Computed values

Formula	Space group	System	Method	Result
Nb7WCo16	P-43m	-	SevenNet-l3i5 (machine-learned potential)	ΔHf -0.17 eV per atom
Pd2Ga2Al	P-3m1	(10-10) slab, 11.0 Å film	DFT (PBEsol)	D(E) averaged from about 0.2 eV below to about 0.2 eV above EF 0.395 states/eV per atom